r2SCAN, against HSE06's band edges gives Fe on Hf's site in tetragonal SrHfO3 in I4/mcm a donor level below the CBM of 4.06 eV, an acceptor ionization energy ΔEA from the valence band edge of 1.80 eV and a deepest defect energy level (above the VBM or below the CBM, whichever is closer) of 1.80 eV. DD-RSH-CAM with spin-orbit coupling gives BaZnOS in Cmcm a calculated minimum direct energy gap less the fundamental gap with the dielectric-dependent range-separated hybrid DD-RSH-CAM of 0.36 eV. PBEsol predicts that La₃Ir₂B₂N₃ in I4/mmm, #139 has a ρ of 9.72 g/cm3, a decomposition energy (negative if stable) of 2 meV/atom and a total DOS at the Fermi energy of 0.27 per eV per atom. r2SCAN+rVV10 predicts that SmNbO₄ (samarium niobate) in C2/c, #15 has a ρ of 6.65 g/cm3 and a decomposition energy (negative if stable) of -129 meV/atom.